Calculated properties

crystal  symmetry  functional  result
FeI2Br  Imm2  HSE06  calculated energy gap 1.52 eV
VP2O7  P21/c  r2SCAN+U  m_e* at 5° from c 2.4 m0; electron effective mass along the b axis 2.5 m0; m_e* at 5° from the (100) plane normal 3.5 m0
Ti4MnSb2  I4/mcm  r2SCAN  average Ti Bader charge 1.11 e; average Mn Bader charge -1.65 e; average Sb Bader charge -1.39 e
Ca2LaIrO6  P21/c  r2SCAN  ω_p 0.21 eV; v_F,rms 0.85 ×10⁵ m/s; lowest plasma frequency ω_p 0.14 eV; largest intraband plasma frequency 0.25 eV; resistivity–mean free path product along the best axis 847 ×10⁻¹⁶ Ω m²; spin polarization P of the electric current -100 %
MgFeIr2  Fm-3m  r2SCAN  density of states at the Fermi level with spin-orbit coupling 0.35 per eV per atom; cohesive energy E_c including the spin-orbit interaction 5.04 eV/atom
KCaAl2F9  C2221  r2SCAN shifted to the HSE06 gap  n_a(589 nm) 1.39; real part of the refractive index for E ∥ b at 589 nm 1.40; refractive index n in the crystallographic c direction at λ = 589 nm 1.40
K5NaI6  C2/m  HSE06  calculated energy gap 4.92 eV
Fe3Sn2S2  R-3m  r2SCAN  average volume per atom 17.0 A^3/atom